Simulation summary

Within DFT-PBE, Al₂Ca₄Mn₂O₁₁ (space group P4/mmm) (remark: not the ground state) is found to have an E_form of -2.5 eV/atom.

A sheet of W2Mo2Se3STe4 (+0.5% biaxial strain in its plane) was studied in HSE06@PBE, where its computed band gap E_g equals 1.7 eV.

Within DFT-r2SCAN, L10 MnGa (space group P4/mmm) (at 9 GPa) is found to have a net magnetization of 1.4 Bohr magnetons per atom.

Within DFT (LDA), zinc blende barium sulphide is found to have an E_form of -1.9 eV/atom. Experimentally, BaS (Fm-3m) has a formation enthalpy of -460 kJ/mol (298 K).